First-principles data

orthorhombic Zr2HfN (131) (C222_1) | DFT-r2SCAN | surface energy 2.0 J/m²
triclinic AlGa7Ag8O16 (-111) (P1) | DFT-r2SCAN (remark: may be polar) | surface energy 1.0 J/m²